Task: estimate the DFT-r2SCAN result for an In atom (bonded to 5 O at 2.08 to 2.26 Å) in In₂O₃ with an amorphous structure (quenched sample no. 2, free of defects) (remark: such values missed their lab check, which had only other elements; a learned potential made the glass).
Answer: quadrupole coupling C_Q of ¹¹⁵In -122 MHz and field-gradient asymmetry η 0.63

Q: What does LAK on r2SCAN geometries give for an In atom (bonded to 5 O at 2.04 to 2.20 Å) in amorphous In-Ga-Zn oxide (In:Ga:Zn = 1:3:2) (defect-free, quenched sample 2) (remark: such values missed their lab check, which had only other elements; a learned potential made the glass)?
A: The quadrupole coupling C_Q of ¹¹⁵In is -224 MHz.